Calculated properties

Within Stillinger-Weber (force field), ordered ZnS0.6Se0.4 [R3m, no. 160] (uniaxial strain ∥ [0001]: -2.25%) is found to have a ΔE vs. the undeformed cell of 3.236 meV per atom and a σ (uniaxial, tension positive) of -2.222 GPa.